DFT results

* Na2AuCoO4 [Pm, no. 6]: LDA largest local spin magnetic moment μ_spin 1.474 μB
* ScW2Al4 [I4/mmm, no. 139]: MS1 density of states within about 0.2 eV of the Fermi energy 0.450 states/eV per atom